First-principles data

hexagonal Mg3Cu2Ag3 (space group P-62m) | DFT-r2SCAN | ρ 6.534 g/cc | average distance from each atom to its closest neighbor 2.681 Å | lattice parameter a 7.036 Å | c 3.104 Å | average distance from the Cu site to its 11 nearest neighbors 2.755 Å
In2CS (space group I-42d) | PET-OMat-S+D3(BJ) (machine-learned potential) | formation energy 0.1 eV/atom